DFT results

Crystal & Symmetry & Method & Result & observed \\
\hline
hexagonal InGaO3 & P63/mmc & HSEsol & calculated electronic band gap 3.4 eV & InGaO3 (β-Ga2O3 type, C2/m): band gap 3.3 eV (approximate) \\
orthorhombic LuFeO3 & - & GGA-PBEsol & calculated direct band gap 0.38 eV & optical gap 2.06 eV (orthorhombic perovskite, powder, UV-visible absorbance) \\